First-principles data

The reaction O-H* + SiHMe(OEt)2 → O-SiHMe(OEt)* + EtOH (first ligand exchange) on hydroxylated α-Al2O3(0001) with 15.3 bridging OH per nm² (in-plane supercell area of 1.37 nm²) was studied in transition-state theory on rev-vdW-DF2//r2SCAN+rVV10 (remark: r2SCAN+rVV10 missed its lab check on barriers; a higher saddle may lie on the way), where its log10 of the rate constant of crossing the barrier in s⁻¹ (from the adsorbed state, 100 °C) equals 1.1, its log10 of the rate constant of crossing the barrier in s⁻¹ (from the adsorbed state, 200 °C) equals 3.4, its log10 of the rate constant of crossing the barrier in s⁻¹ (from the adsorbed state, 300 °C) equals 4.9 and its log10 of the rate constant of crossing the barrier in s⁻¹ (from the adsorbed state, 400 °C) equals 5.9.
The reaction N-Zr(NMe2)3* + NH3 → N-Zr(NH2)(NMe2)2* + HNMe2 (co-reactant's ligand exchange; following N-H* + Zr(NMe2)4 → N-Zr(NMe2)3* + HNMe2; the grafted Zr is bonded to one NH and one NH2 of the surface) on beta-Si3N4 (0001) surface, 6.0 NH2/nm² + 6.0 NH/nm² (A = 1.50 nm² per surface cell) was studied in transition-state theory on ωB97M-V//r2SCAN+rVV10 with a CCSD(T) cluster correction (remark: r2SCAN+rVV10 missed its lab check on barriers), where its log10 of the rate constant of crossing the barrier in s⁻¹ (from the adsorbed state, 300 °C) equals 3.3 and its log10 of the rate constant of crossing the barrier in s⁻¹ (from the adsorbed state, 400 °C) equals 4.5.
Within transition-state theory on HSE06-D3(BJ)//r2SCAN+rVV10, the reaction C2H2(g) → C2H2* (addition to dangling bonds; one C atom bonds to each site) at two neighbouring rebonded atoms at a step's foot (bare Si and bare Si) on bare Si(001)-(2×1) surface with rebonded SB steps (A = 4.73 nm² per surface cell) (remark: r2SCAN+rVV10 missed its lab check on barriers; a barrierless path may exist; a higher saddle may lie on the way; a lower path may exist; a structure isn't fully relaxed; the saddle may be that of another motion; the steps were kept buckled, though a level form with spins is lower in some methods; the surface has already gained unpaired spins) is found to have a log10 of the rate constant of crossing the barrier in s⁻¹ (from the adsorbed state, 400 °C) of -2.2, a log10 of the rate constant of crossing the barrier in s⁻¹ (from the adsorbed state, 600 °C) of 1.7, a log10 of the rate constant of crossing the barrier in s⁻¹ (from the adsorbed state, 800 °C) of 4.2 and a log10 of the rate constant of crossing the barrier in s⁻¹ (from the adsorbed state, 1000 °C) of 5.9.
Within transition-state theory on HSE06-D3(BJ)//r2SCAN+rVV10, the reaction O-AlMe(OiPr)* + H2O2 → O-Al(OMe)(OiPr)* + H2O (oxidant's insertion; following O-H* + AlMe2(OiPr) → O-AlMe(OiPr)* + CH4; the grafted Al is bonded to one O and one OH of the surface) on α-cristobalite SiO2(101) with a single-silanol surface concentration of 4.9 × 10¹⁴ cm⁻² (in-plane supercell area of 1.63 nm²) (remark: not checked against measurements) is found to have a log10 of the rate constant of crossing the barrier in s⁻¹ (from the adsorbed state, 300 °C) of 0.7 and a log10 of the rate constant of crossing the barrier in s⁻¹ (from the adsorbed state, 400 °C) of 2.8.
The etch step (*Si)GeCl3 + *Si-Cl → *Si-*Si + GeCl4(g), where the two that stay were already bonded before the step (GeCl4 leaving, with a neighbour's Cl; once the site has reacted with 2 HCl) on Si0.5Ge0.5(100)-(2×1), with one Cl on each dimer atom (at the Ge that starts bonded to Cl at 2.15, Cl at 2.15, Cl at 2.15 and Si at 2.43 Å, whose 2.43 Å bond breaks, 1.22 nm² cell) was studied in transition-state theory on HSE06-D3(BJ)//r2SCAN+rVV10 (remark: r2SCAN+rVV10 missed its lab check on barriers; includes the strain of a crowded layer; one random arrangement of the alloy), where its log10 of the rate constant of crossing the barrier in s⁻¹ (25 °C) equals -18.2, its log10 of the rate constant of crossing the barrier in s⁻¹ (250 °C) equals -4.3 and its log10 of the rate constant of crossing the barrier in s⁻¹ (600 °C) equals 3.0.
Within transition-state theory on rev-vdW-DF2//r2SCAN+rVV10, the reaction SiCl4 → SiCl3* + Cl* (dissociative adsorption) on bare Ge(100), with buckled dimers (p(2×2)) (1.28 nm² cell) (remark: r2SCAN+rVV10 missed its lab check on barriers) is found to have a log10 of the rate constant of crossing the barrier in s⁻¹ (from the adsorbed state, 300 °C) of 8.6 and a log10 of the rate constant of crossing the barrier in s⁻¹ (from the adsorbed state, 400 °C) of 9.1.